DFT results

Ru5Nb3HfTi (Pm, monoclinic) by DFT (PBEsol) => theoretical E_g 0.00 eV
GaIn3Se2S2 (P3m1, trigonal), +3% biaxial strain parallel to (0001), zero out-of-plane strain by r2SCAN meta-GGA => theoretical E_g 0.60 eV
Ti2N2S (Cmc21, orthorhombic), under 8 GPa pressure by HSE06 hybrid DFT => theoretical E_g 0.00 eV
ZrCo2BaO6 (P4/mmm, tetragonal) by r2SCAN meta-GGA => theoretical E_g 0.00 eV